DFT results

Ba₇Hf₂O₁₁ (space group No. 139) by r²SCAN → net magnetization 0.00 Bohr magnetons per atom
LaMgAlO₄ (space group No. 107) by r²SCAN → net magnetization 0.00 Bohr magnetons per atom
Lu₃Ni₂ (space group No. 12) by r²SCAN → net magnetization 0.05 Bohr magnetons per atom
Sr₂Fe₂O₅ (space group No. 121) by r²SCAN+U → net magnetization 0.00 Bohr magnetons per atom
CuVO₃ (space group No. 155) by GGA-PBE → net magnetization 0.00 Bohr magnetons per atom
MnFeF₆ (space group No. 12) by r²SCAN+U → net magnetization 0.50 Bohr magnetons per atom
La₃Au₄InSn₂ (space group No. 156) by r²SCAN → net magnetization 0.00 Bohr magnetons per atom
CaGd₂Se₄ (space group No. 227) by r²SCAN → net magnetization 0.00 Bohr magnetons per atom
BaNi₂S₂ (space group No. 139) by GGA-PBE → net magnetization 0.00 Bohr magnetons per atom
Be₄OF₆ (space group No. 146) by GGA-PBE → net magnetization 0.00 Bohr magnetons per atom
Cs2NiO3 (space group Cmcm) by r²SCAN+rVV10 → net magnetization 0.00 Bohr magnetons per atom
ScV₃O₅ (space group No. 8) by r²SCAN+U (remark: the magnetic order is undecided) → net magnetization 0.00 Bohr magnetons per atom
Fr4TlIBr4 (space group P4mm) by r²SCAN+rVV10 → net magnetization 0.00 Bohr magnetons per atom
Cr₂GeO₅ (space group No. 2) by r²SCAN → net magnetization 0.00 Bohr magnetons per atom
Na₂ZnS₂ (space group No. 72) by r²SCAN+rVV10 → net magnetization 0.00 Bohr magnetons per atom
LiCa₇ (space group No. 229) by r²SCAN → net magnetization 0.00 Bohr magnetons per atom